First-principles data

Calculations on VF3·2H2O [P21/c] with r2SCAN+U+rVV10 yield an elastic constant (C11) of 39.8 GPa, an elastic constant (C12) of 16.6 GPa, an elastic constant (C13) of 24.6 GPa, an elastic constant (C22) of 69.3 GPa, an elastic constant (C23) of 7.6 GPa and an elastic constant (C33) of 85.6 GPa.
With r²SCAN, we obtain for NaMn2S4 [P2/m] a magnetisation of 0.002 T and a spin polarisation at Fermi level of -1 %.
With r2SCAN shifted to the HSE06 gap, we obtain for Ag2ScAsSe4 [Imma] a refractive index at 589 nm (along a) of 5.72, a refractive index at 589 nm (along b) of 5.50 and a refractive index at 589 nm (along c) of 5.48.
With r²SCAN, we obtain for AlPt3Mn2 [Cmmm] a nearest neighbours (Pt–Al) of 2.64 Å and a nearest neighbours (Mn–Pt) of 2.66 Å.
With r²SCAN, we obtain for Ir6RuMg [P4/mmm] a reflectance (450 nm) of 74 %, a reflectance (550 nm) of 75 %, a reflectance (633 nm) of 74 % and a reflectance (650 nm) of 74 %.
Calculations on AuIr3La2Sb4 [P-4m2] with r²SCAN yield a permittivity at 633 nm (ε1) of 3.4 and a permittivity at 633 nm (ε2) of 12.
With r²SCAN, we obtain for Al3Zn6Ag [P-3m1] a colour CIELAB (L*) of 93, a colour CIELAB (a*) of 1, a colour CIELAB (b*) of 0.00 and a colour CIELAB (C*) of 1.
Calculations on LaI2Br [Cmcm] with r2SCAN+rVV10 yield a mean Bader basin volume (La) of 22.1 Å³, a mean Bader basin volume (I) of 44.1 Å³ and a mean Bader basin volume (Br) of 37.5 Å³.